Simulation summary

## copper hafnium telluride (Cu₂HfTe₃) (C2/m, no. 12)
DFT-r2SCAN results
density of states effective mass for electrons: 1.4 m_e
effective density of states for electrons at T = 300 K: 4.4e+19 per cm³
spacing of the two lowest CBs: 0.37 eV
hole effective mass mp*: 0.32 m_e
hole DOS mass mdh: 0.45 m_e
300 K effective density of valence-band states NV: 7.7e+18 per cm³